At the r²SCAN+rVV10 on rescaled r²SCAN geometries level, interstitial C in dinickel silicide (Ni2Si) (Pnma, #62) (under 1 bar each of CH4 and H2, if no compound forms) (remark: not checked against measurements) shows a log10 of the equilibrium concentration of dissolved C in atoms per host atom at 100 °C of -45.0, a log10 of the equilibrium concentration of dissolved C in atoms per host atom at 400 °C of -22.9 and a log10 of the equilibrium concentration of dissolved C in atoms per host atom at 800 °C of -12.4.
At the r²SCAN+rVV10 on rescaled r²SCAN geometries level, the C–vacancy complex in platinum (Pt) (Fm-3m, #225) (vacancies in equilibrium, under 1 bar each of CH4 and H2, if no compound forms) (remark: not checked against measurements; run without spin, though r2SCAN would give the crystal moments) shows a log10 of the equilibrium concentration of dissolved C in atoms per host atom at 100 °C of -35.4, a log10 of the equilibrium concentration of dissolved C in atoms per host atom at 400 °C of -16.9 and a log10 of the equilibrium concentration of dissolved C in atoms per host atom at 800 °C of -8.1.
At the PBEsol on rescaled r²SCAN geometries level, interstitial C in ruthenium monoaluminide (RuAl) (Pm-3m, #221) (under 1 bar each of CH4 and H2, if no compound forms) (remark: not checked against measurements) shows a log10 of the equilibrium concentration of dissolved C in atoms per host atom at 100 °C of -23.5, a log10 of the equilibrium concentration of dissolved C in atoms per host atom at 400 °C of -10.7 and a log10 of the equilibrium concentration of dissolved C in atoms per host atom at 800 °C of -4.5.
At the RPBE on rescaled r²SCAN geometries level, the C–vacancy complex in elemental ruthenium (Ru) (P63/mmc, #194) (vacancies in equilibrium, under 1 bar each of CH4 and H2, if no compound forms) (remark: not checked against measurements) shows a log10 of the equilibrium concentration of dissolved C in atoms per host atom at 100 °C of -52.1, a log10 of the equilibrium concentration of dissolved C in atoms per host atom at 400 °C of -26.1 and a log10 of the equilibrium concentration of dissolved C in atoms per host atom at 800 °C of -13.9.
At the r²SCAN+rVV10 on rescaled r²SCAN geometries level, interstitial C in iridium monosilicide (IrSi) (Pnma, #62) (under 1 bar each of CH4 and H2, if no compound forms) (remark: not checked against measurements) shows a log10 of the equilibrium concentration of dissolved C in atoms per host atom at 100 °C of -40.9, a log10 of the equilibrium concentration of dissolved C in atoms per host atom at 400 °C of -20.4 and a log10 of the equilibrium concentration of dissolved C in atoms per host atom at 800 °C of -10.7.
At the r²SCAN level, interstitial C in columbium (Nb) (Im-3m, #229) (under 1 bar each of CH4 and H2, if no compound forms) (remark: this method missed its lab check on heats of solution; beyond the dilute limit, so only a formal value) shows a log10 of the equilibrium concentration of dissolved C in atoms per host atom at 100 °C of 7.6, a log10 of the equilibrium concentration of dissolved C in atoms per host atom at 400 °C of 6.7 and a log10 of the equilibrium concentration of dissolved C in atoms per host atom at 800 °C of 6.6.
According to RPBE, interstitial C in cobalt metal (Co) (Fm-3m, #225) (ferromagnetic, under 1 bar each of CH4 and H2, if no compound forms) (remark: this method missed its lab check on heats of solution) has a log10 of the equilibrium concentration of dissolved C in atoms per host atom at 100 °C of -16.2, a log10 of the equilibrium concentration of dissolved C in atoms per host atom at 400 °C of -6.7 and a log10 of the equilibrium concentration of dissolved C in atoms per host atom at 800 °C of -2.0.